Simulation summary

compound & system & method & result \\
\hline
Hf$_{0.5}$Zr$_{0.5}$O$_2$:Ge (6.25 cat%) in the monoclinic P21/c phase & on a (001) polar-phase template at +3% epitaxial strain, in its own energetically favored orientation, one Hf$_{15}$Zr$_{15}$Ge$_2$O$_{64}$ quasirandom configuration & r²SCAN+rVV10 & mean Bader charge of Ge 2.51 e; mean Bader charge of Hf 2.72 e; mean Bader charge of Zr 2.68 e; mean Bader charge of O -1.35 e \\
germanium-doped ZrO$_2$ in the polar Pca2_1 phase, Ge on 6.25% of cation sites & on a (001) polar-phase template at +1% epitaxial strain, in its own energetically favored orientation, one Zr$_{30}$Ge$_2$O$_{64}$ quasirandom configuration & r²SCAN+rVV10 & mean Bader charge of Ge 2.52 e; mean Bader charge of Zr 2.69 e; mean Bader charge of O -1.34 e \\